Calculated properties

- dititanium carbide (Ti2C) (P-3m1): r²SCAN D(E) averaged from about 0.2 eV below to about 0.2 eV above E_F 0.709 states/eV per atom, mean carrier speed at the Fermi energy 2.688 10⁵ m/s
- SrMgAg5 (I-4m2), (100) surface plane, 3.6 Å thick layer: MS-B86bl D(E) averaged from about 0.2 eV below to about 0.2 eV above E_F 0.390 states/eV per atom
- In2PSb (P2_1/m), (010) surface plane, 11.0 Å thick layer: MS0 D(E) averaged from about 0.2 eV below to about 0.2 eV above E_F 0.388 states/eV per atom
- MoCo3Al2 (P4/mmm), (110) surface, 3.9 Å film: r²SCAN D(E) averaged from about 0.2 eV below to about 0.2 eV above E_F 0.743 states/eV per atom, spin polarization near the Fermi level -46.13 %
- Mg2RhSi (P6_3/mmc), (10-10) surface plane, 10.8 Å thick layer: HSE03 (remark: doubtful) D(E) averaged from about 0.2 eV below to about 0.2 eV above E_F 0.340 states/eV per atom
- EuFe2P2 (I4/mmm): PBEsol+U+SOC D(E) averaged from about 0.2 eV below to about 0.2 eV above E_F 0.479 states/eV per atom, maximum atom-resolved spin moment 6.636 μ_B, maximum magnitude of the site-projected orbital moment 0.100 μ_B
- Al4N2PAs (P3m1): HLE17 D(E) averaged from about 0.2 eV below to about 0.2 eV above E_F 0.028 states/eV per atom
- Ta2Pd4Au3 (C2/m), (100) surface plane, 8.4 Å thick layer: r²SCAN+SOC D(E) averaged from about 0.2 eV below to about 0.2 eV above E_F 0.486 states/eV per atom